Calculations on ScZr2Ru4Al (R-3m, rhombohedral) with DFT-r2SCAN yield a maximum ρλ over the transport axes of 15.5 ×10⁻¹⁶ Ω m².
Calculations on Sc6Ni5Pt (Cmmm, orthorhombic) with DFT-r2SCAN yield a maximum ρλ over the transport axes of 8.62 ×10⁻¹⁶ Ω m².